1. an N vacancy near the interface of amorphous Al2O3 on amorphous Si3N4, 0.3 Å into the amorphous Si3N4 from interface 1, total charge +1, reaction: among the atoms of the N vacancy + H2, a step that breaks Si-Si, Al-O, Al-O and H-H and forms Si-H, Si-H, Al-O and Al-H: r2SCAN + harmonic transition-state theory (remark: one path at one site in one model; a more direct path may be much lower; only H's modes are counted; no tunnelling; not checked against measurements) forward H/D kinetic isotope effect at 125 °C 2.3, forward H/D kinetic isotope effect at 400 °C 2.1, kinetic isotope effect on the reverse rate constant, k_H/k_D, at 125 °C 2.0, kinetic isotope effect on the reverse rate constant, k_H/k_D, at 400 °C 1.7
2. V_O defect in the vicinity of the interface between a-Al₂O₃ and the (001) surface of SnO, 6.0 Å into the amorphous Al2O3 from interface 1, total charge 0, reaction: the O vacancy + H2 → 2 H on its cations: r2SCAN+rVV10 + harmonic transition-state theory (remark: one path at one site in one model; only H's modes are counted; no tunnelling; not checked against measurements) forward H/D kinetic isotope effect at 125 °C 1.5, forward H/D kinetic isotope effect at 400 °C 1.6, kinetic isotope effect on the reverse rate constant, k_H/k_D, at 125 °C 1.4, kinetic isotope effect on the reverse rate constant, k_H/k_D, at 400 °C 1.3